Simulation summary

Crystal & Symmetry & Case & Method & Remark & Result \\
\hline
tetragonal Ag$_{3}$Cu(001) slab & P4/nmm & 15.3 Å slab & EAM (force field) & - & surface energy σ 0.94 J/m2 \\
orthorhombic InN$_{3}$Sc$_{2}$(010) slab & Pmmn & 4.5 Å slab & HSE06 & - & calculated bandgap energy 2.38 eV \\
tetragonal Au$_{2}$IrMg$_{3}$(110) slab & P4/mmm & 8.8 Å slab & PBEsol & doubtful & mean density of states in a window of roughly ±0.2 eV centred on E$_{F}$ 0.456 states/eV per atom \\
BiSbSeTe$_{2}$ & - & freestanding sheet & PBEsol & doubtful & conduction band minimum below the vacuum level 4.45 eV \\